DFT results

HSE06 hybrid DFT predicts that the Sr-Cu pair (Sr_Hf–Cu_i) in monoclinic HfO2 (charge +2, spin 1/2, about C1 symmetry, nucleus: Hf with 7 O at 2.02 to 2.29 Å, 3.93 Å from the atom with the most spin) (remark: the isotropic part lacks core polarization) has an isotropic hyperfine coupling constant of ¹⁷⁷Hf of 6.78 MHz and a dipolar ¹⁷⁷Hf hyperfine coupling constant T (A∥ = a_iso + 2T) of 3.05 MHz.